Within DFT (LDA), TiMo3S2Te6 in P3m1 (remark: doubtful: it includes the strain energy of another functional's geometry) is found to have an energy of formation of -0.5 eV per atom.

Within PET-OMat-S (machine-learned potential), rhombohedral W-Pd compound WPd4 in R-3m, #166 is found to have an energy of formation of 0.0 eV per atom.

trigonal NbSSe7W3 in P3m1, #156 was studied in PET-OMAD-S (machine-learned potential) (remark: doubtful: it includes the strain energy of another functional's geometry), where its energy of formation equals -0.7 eV per atom.

Within MS0, trigonal S4Se6V5 in P3m1, #156 (remark: doubtful: it includes the strain energy of another functional's geometry) is found to have an energy of formation of -0.7 eV per atom.

In4Te2SeS in R3m was studied in optB88-vdW (remark: doubtful: it includes the strain energy of another functional's geometry), where its energy of formation equals -0.4 eV per atom.

Within DFT (LDA), trigonal BeGeNa2P2 in P3m1, #156 is found to have an energy of formation of -0.4 eV per atom.

Within DFT (PBEsol), orthorhombic ruthenium boride (Ru3B2) in Imma, #74 is found to have an energy of formation of -0.1 eV per atom.

Within MACE-MPA-0 (machine-learned potential), LiZn2SbSe4 in I-42m is found to have an energy of formation of -0.6 eV per atom.

Within PET-OMat-S (machine-learned potential), Sc2In2Al3As7 in Cm is found to have an energy of formation of -0.4 eV per atom.

orthorhombic Ta-Ag compound Ta2Ag in Fmmm, #69 was studied in RPA@r2SCAN (remark: doubtful: it includes the strain energy of another functional's geometry), where its energy of formation equals 0.2 eV per atom.

trigonal chromium nitride (Cr6N) in P-31m, #162 was studied in DFT (PBEsol), where its energy of formation equals -0.1 eV per atom.

rhombohedral yttrium scandium indium nitride (YSc2In2N5) in R3m, #160 was studied in DFT (PBEsol), where its energy of formation equals -1.1 eV per atom.